Calculated properties

With PBEsol on HSE06 geometries, we obtain for the Fe_Zr defect in monoclinic zirconia (space group P2_1/c, No. 14) (charge +1, spin 5/2, about C1 symmetry, nucleus: Zr with 7 O at 2.04 to 2.29 Å, 3.15 Å from the atom with the most spin) (remark: not checked against measurements; not a gapped ground state in this method) a quadrupole interaction constant eQV_zz/h for zirconium-91 of -22.1 MHz.

Calculations on the N_i defect in ordered Hf0.5Zr0.5O2 (space group Pc, No. 7) (polar orthorhombic phase, Hf and Zr in alternate (001) planes, charge 0, spin 1/2, about C1 symmetry, nucleus: Zr with 7 O at 2.02 to 2.25 Å and 1 N at 2.89 Å, 2.89 Å from the atom with the most spin) with DFT-HSE06 yield a quadrupole interaction constant eQV_zz/h for zirconium-91 of -26.0 MHz, an electric field gradient asymmetry parameter of 0.78, a Voronoi atomic spin population ρ of 0.008 electrons, a s contribution to the site's PAW-sphere spin magnetisation of 0.002 electrons, a p contribution to the site's PAW-sphere spin magnetisation of 0.001 electrons and a d-orbital spin population in the atom's PAW sphere of 0.006 electrons.